DFT results

According to PBEsol, Cs3VO2S2 (Imm2) has a formation energy of -1.71 eV per atom. At the LDA level, tetragonal hafnium germanate (P-421m, #113) (remark: doubtful: it includes the strain energy of another functional's geometry) shows a formation energy of -2.84 eV per atom. At the MACE-MPA-0 (machine-learned potential) level, SrCaAuAsO6 (Cm) shows a formation energy of -1.84 eV per atom. At the SevenNet-0 (machine-learned potential) level, Sc4CNO2 (I4/mmm) shows a formation energy of -2.21 eV per atom. At the r2SCAN level, In5NAsPSb2 (Pm) (remark: doubtful: it includes the strain energy of another functional's geometry) shows a formation energy of -0.06 eV per atom. At the rSCAN level, rhombohedral ordered PbS0.6Te0.4 (R-3m, #166) (remark: doubtful: it includes the strain energy of another functional's geometry) shows a formation energy of -0.59 eV per atom. At the r2SCAN level, Hf3GaC (Cmcm) (remark: doubtful: it includes the strain energy of another functional's geometry) shows a formation energy of -0.81 eV per atom. According to r2SCAN, orthorhombic Hf3P (Cmcm, #63) has a formation energy of -0.85 eV per atom. According to vdW-DF3-opt2, a sheet of Hf2S3Se (P-3m1) (1 layer) (remark: doubtful: it includes the strain energy of another functional's geometry) has a formation energy of -1.57 eV per atom. According to MS1, tetragonal Ti3CN2 (P4/nmm, #129) (remark: doubtful: it includes the strain energy of another functional's geometry) has a formation energy of -1.50 eV per atom. At the SevenNet-0 (machine-learned potential) level, orthorhombic Al5Rh6Hf (Cmmm, #65) shows a formation energy of -1.07 eV per atom. At the OFR2 level, monoclinic V3SiGe5 (C2, #5) (remark: doubtful: it includes the strain energy of another functional's geometry) shows a formation energy of -0.18 eV per atom. At the HSE06 level, monoclinic Ir2Cd2RbKCl12 (C2, #5) shows a formation energy of -1.19 eV per atom. According to r2SCAN+rVV10, orthorhombic FeNbGe (Pnma, #62) has a formation energy of -0.25 eV per atom. At the revTPSS level, orthorhombic In2BiLaO6 (Pmn21, #31) (remark: doubtful: it includes the strain energy of another functional's geometry) shows a formation energy of -1.97 eV per atom. According to GAM, monoclinic InAgSeSO8 (Cm, #8) has a formation energy of -0.96 eV per atom. At the PBEsol level, orthorhombic ordered Ge0.375Sn0.625 (Fmm2, #42) shows a formation energy of 0.04 eV per atom. According to LDA, ZnCd3Hg2O6 (Cm) (remark: doubtful: it includes the strain energy of another functional's geometry) has a formation energy of -1.07 eV per atom. According to PBEsol, tetragonal AlIn4AgTe8 (P-42m, #111) has a formation energy of -0.27 eV per atom. According to LDA, tetragonal Rb4OBr2 (I4/mmm, #139) (remark: doubtful: it includes the strain energy of another functional's geometry) has a formation energy of -1.63 eV per atom. At the PBEsol level, Sc8Te3Se5 (Imm2) shows a formation energy of -1.48 eV per atom. According to LDA, tetragonal ZnCdSi2As4 (I-4, #82) has a formation energy of -0.12 eV per atom. According to PET-OMat-S (machine-learned potential), monoclinic Sb2AsS2 (C2/m, #12) (remark: doubtful: it includes the strain energy of another functional's geometry) has a formation energy of -0.15 eV per atom. According to PBEsol, monoclinic SnPb4S5 (C2/m, #12) has a formation energy of -0.54 eV per atom. According to PET-MAD-S 1.6 (machine-learned potential), orthorhombic Pt2Ti4Si3Ge (Amm2, #38) has a formation energy of -0.88 eV per atom. According to HSE06, orthorhombic Nb2MnGe (Ama2, #40) (remark: doubtful: a missing or small moment may come from starting with too little spin, or none) has a formation energy of 0.18 eV per atom. At the PBEsol level, Ba3SrRh4Co4Sn8 (I4mm) shows a formation energy of -0.39 eV per atom. According to r2SCAN, cubic InRh2Mg (Fm-3m, #225) has a formation energy of -0.60 eV per atom. At the PBEsol level, hexagonal Ti6SnGePt (P-6, #174) shows a formation energy of -0.57 eV per atom. At the PBEsol level, Ca3Cu7Mg2 (R-3m) shows a formation energy of -0.07 eV per atom. According to LAK, monoclinic MoCa2O5 (C2, #5) (remark: doubtful: it includes the strain energy of another functional's geometry) has a formation energy of -2.87 eV per atom. At the PBEsol level, tetragonal LaSrSi4 (I-4m2, #119) shows a formation energy of -0.59 eV per atom.